Simulation summary

[HSE] CsRbLi4Cl6 in C2/m, monoclinic: mean distance from Rb to its 8 nearest neighbours = 3.463 Å, mean distance from Cs to its 8 nearest neighbours = 3.494 Å
[HSE] KRbZnSe2 in Ima2, orthorhombic: mean distance from Rb to its 8 nearest neighbours = 3.517 Å